Computed values

compound, symmetry, system, method, remark, result
rutile TiO2 with 2 Al for Ti and 1 O vacancy in 8 formula units, -, "lowest arrangement found, stress-free", PBEsol, not checked against measurements; a lower form of the rutile cell exists, energy relative to 0.75 rutile TiO2 + 0.125 corundum Al2O3 207.7 meV per formula unit
L12 TiPd3, Pm-3m, structure optimized with r2SCAN, r²SCAN + Boltzmann transport with a constant relaxation time, this method missed its lab check on Hall coefficients for a constant mean free path; the mean Hall coefficient's sign depends on the scattering that is assumed, ordinary Hall coefficient for ω_cτ ≪ 1 at 295 K (R_H < 0 for electrons) 15.9 ×10⁻¹⁰ m³/C
zirconium cobalt silicide ZrCo2Si2, I4/mmm, -, r²SCAN + SOC, not checked against measurements, squared Drude plasma frequency (ħω_p)² along a 13.8 eV²; square of the intraband plasma energy along the c axis 30.8 eV²
a 3-atom Sb cluster on bare TiN(100), -, unreacted with the surface, r²SCAN+rVV10, this method missed its lab check, energy of the heaped or upright form less the flat-lying form 1.18 eV
ligand-exchange pathway from HfF4 + AlI3 to HfF3I + AlFI2 in the gas phase, -, -, collision-limit rate theory on ωB97M-V//ωB97X-D3(BJ), "not checked against measurements; no saddle was found, and the real rate may be far lower; the pair may be trapped as a complex", "upper limit to log₁₀ k at 100 °C (high-pressure limit, k in cm³ molecule⁻¹ s⁻¹) -9.9; upper limit to log₁₀ k at 200 °C (high-pressure limit, k in cm³ molecule⁻¹ s⁻¹) -9.8; upper limit to log₁₀ k at 300 °C (high-pressure limit, k in cm³ molecule⁻¹ s⁻¹) -9.7; upper limit to log₁₀ k at 400 °C (high-pressure limit, k in cm³ molecule⁻¹ s⁻¹) -9.7"
one Nb atom replacing one Al atom 5.8 Å under the Al-terminated (100) face of RuAl, -, -, rev-vdW-DF2, this method missed its lab check on pure metals, substitutional energy of Nb at the Al site (μ_Nb and μ_Al from the pure solids) -0.18 eV
the aqueous equilibrium [CoF2(H2O)4] + F⁻ ⇌ [CoF3(H2O)2]⁻ + 2 H2O, -, -, r²SCAN-D4/SMD//B3LYP-D4 with no outer waters, the same calculation in ωB97M-V/SMD missed its lab check; the method's mean absolute error on like measurements is 8.8 log units, log10 K_assoc at T = 25 °C 11.4
yttrium aluminum nitride YAl3N4, Cm, "Si(Al) defect, chemically ordered alloy, 2a site, 4 N neighbors, mean bond length 1.96 Å", r²SCAN with HSE06 band edges, a charge may not be stable; a further charge may be stable; this method missed its lab check, "maximum stable charge state, q_max 1 e; minimum stable charge state -1 e"
F-terminated Si(100)-(2×1) (one F per dimer atom), -, "etch step (*Si)SnF3 + HF(g) → *SiH + SnF4(g) (HF breaking the last Sn-Si back bond; once the site has reacted with 2 F2; Sn in place of the reacting Si atom), A_cell = 1.18 nm²", RPBE//r²SCAN+rVV10, not checked against measurements, reactant adsorption energy (negative if bound) 0.00 eV
conversion of H2O and SiHBr(SiH3)2 to HBr and SiH(OH)(SiH3)2 in an aqueous medium, -, "1 M undissociated species in pure water, implicit solvent only", LC-ωPBE-D3(BJ)/SMD//B3LYP-D4, checked against only a few measurements, reaction free energy at 25 °C 21.7 kJ mol⁻¹
4H-SiC, -, "O(i)-O(i), 4H polytype, charge +1, spin 1/2, about Cs symmetry, nucleus: C with 4 Si at 1.87 to 1.90 Å, 2.93 Å from the atom with the most spin, mean of 2 alike", HSE06, this charge is never the stable one, isotropic HFCC for ¹³C 13.4 MHz; b(¹³C) (where A∥ = a + 2b) 2.66 MHz; atomic spin population (Voronoi partitioning) 0.022 electrons; net s-electron spin within the atom's projector augmented-wave sphere 0.002 electrons; PAW-sphere p spin population of the atom 0.013 electrons
"O-covered Pt(111) at a coverage of 7.5 O atoms/nm², starting from the clean surface", -, 0.80 nm² slab cell, r²SCAN+rVV10, "a rebuilt layer, which a real surface needn't reach; r2SCAN+rVV10's magnetism here may be an artefact", "average Bader charge before modification on lifted surface Pt bonded to 4 added O -0.06 e; mean net Bader charge after modification, lifted surface Pt atoms bonded to 4 added O atoms 1.15 e; average length of the intact Pt–Pt back bonds before surface modification, for a lifted surface Pt that binds 4 added O 2.776 Å; final (post-modification) average length of the surviving Pt–Pt back bonds of a lifted surface Pt that has gained 4 O from the added atoms 3.042 Å"
pair of neutral Cl and Zr atoms in vacuum, -, "zero of energy at infinitely separated atoms, lowest electronic state obtained", scalar-relativistic Hartree-Fock, not checked against measurements, E_int at R = 0.6 Å 733.4 eV; E_int at R = 0.7 Å 460.1 eV; E_int at R = 0.8 Å 299.4 eV; E_int at R = 0.9 Å 195.8 eV; E_int at R = 1 Å 126.9 eV; E_int at R = 1.1 Å 83.72 eV
"amorphous multicomponent oxide with In, Ga and Zn cations in a mole ratio of 2:1:1", -, "Zn atom (neighbours O at 1.92, 1.96, 1.99 and 2.20 Å; H at 1.69 Å; nearest metal Zn at 2.73 Å; 1.69 Å from the defect) at interstitial H (charge -1; as H on metal; nearest metals Zn at 1.7 Å, In at 1.9 Å, In at 2.6 Å, Zn at 2.7 Å and In at 3.0 Å)", r2SCAN, such values missed their lab check; a learned potential made the glass; usually not the lowest form at this charge, ⁶⁷Zn NQCC (C_Q) 17.1 MHz; quadrupolar asymmetry 0.20
an interstitial O2 molecule in amorphous Ga2O3, -, "at a site beside a void where it rests at charge 0 as a triplet O2 molecule, with O bonded to no metal, and O bonded to no metal, Fermi level at the conduction band minimum, against O2 gas", HISS, "a learned potential made the glass; not checked against measurements, and a related check on crystals missed; without dispersion; one site in one model", E_f (q = 0) 1.67 eV; E_f (q = -1) 0.25 eV; E_f (q = -2) -1.83 eV
gas-phase reaction Al(iPr-amd)(C2H5)2 → Al(iPr-amd) + CH3CH2CH2CH3, -, "iPr-amd: N,N'-diisopropylacetamidinate", r²SCAN-D4//PBE0-D3(BJ), not checked against measurements, ΔH_298K of reaction 171.9 kJ mol⁻¹
gas-phase reaction GaH2(nPr) → GaH + C3H8, -, -, PBE0-D3(BJ), not checked against measurements, "single-step barrier height in enthalpy at 298 K 215.3 kJ mol⁻¹; Δ‡S (one step, 298 K, 1 bar) -11 J/(mol K)"
"P21/c-phase ZrO2 with 6.25% of cation sites Y, 3.12% of cation sites Ti and 1.56% of O sites vacant to compensate charge", -, "zero stress, one Zr29Y2TiO63 special quasirandom structure (SQS)", HSE06, not checked against measurements, calculated band-gap energy (counting any defect levels) 4.46 eV
"amorphous multicomponent oxide with In, Ga and Zn cations in a mole ratio of 2:3:1", -, "In atom (bonded to 6 O at 2.09 to 2.37 Å), quenched structure 2, no defects", r2SCAN, "such values missed their lab check, which had only other elements; a learned potential made the glass", C_Q (e²qQ/h) of ¹¹⁵In 301 MHz; quadrupolar asymmetry 0.75
reaction Ru(acac)3* → Ru(CH3C(O)CHC(CH2)O)(acac)2* + H* on Ru(0001) precovered with 3.8 NH per nm², -, "1.59 nm² cell, acac: acetylacetonate", harmonic transition-state theory on optB88-vdW//rev-vdW-DF2, "the same calculation in rev-vdW-DF2 missed its lab check on clean surfaces' barriers; may be too fast, as any rise to the separated fragments isn't counted", log10(k_f/s⁻¹) at 200 °C 12.0; log10(k_f/s⁻¹) at 300 °C 12.2; log10(k_f/s⁻¹) at 400 °C 12.4
gaseous Mo(CO)2(CNMe)⁺, -, "doublet, cation of: dicarbonyl(methyl isocyanide)molybdenum", ωB97X-D3(BJ), a ground state's spin is unsure, shortest center-to-ligand Mo-C distance 1.949 Å; longest Mo(center)–C(ligand) distance 2.051 Å; smallest C–Mo–C bond angle 80 degrees; widest C–Mo–C angle 89 degrees
aqueous cleavage of the Si-Si bond of SiH2(OH)-SiH2CH3 (a cluster model of carbon-doped silicon) by HF, -, "3 added explicit waters, c(etchant) = 1 mol/L, along the associative path", ωB97M-V/SMD//B3LYP-D4, "this method missed its lab check; in ωB97M-V/SMD it lies below a neighboring minimum, so is no barrier from that side", Gibbs energy change at 25 °C on going from the separated reactants to transition state 1 (Si-F formation accompanied by 2 H transfers) 57.4 kJ mol⁻¹
Σ11 (113)[1-10] symmetric tilt grain boundary in fluorite CoSi2, -, -, PBEsol + Landauer transport, the same calculation in r2SCAN missed its lab check on pure metals' clean boundaries, RA 1.85 fΩ m²; average probability of electron reflection 60.0 %; ballistic Landauer conductance per unit area 0.3240 ×10¹⁵ S/m²
polar Pca2₁ HfO2 with cation-site fractions of 6.25% Y and 6.25% Ta, -, "film orientation (001), biaxial strain +2%, alloy model: one Hf28Y2Ta2O64 SQS, domain state: single, tensor axes: 1 = long axis, 3 = P direction from the fluorite reference", r2SCAN, not checked against measurements, elastic stiffness constant C11 179 GPa; elastic stiffness constant C22 364 GPa; elastic stiffness constant C33 357 GPa; elastic stiffness constant C23 103 GPa; elastic stiffness constant C13 43 GPa; elastic stiffness constant C12 45 GPa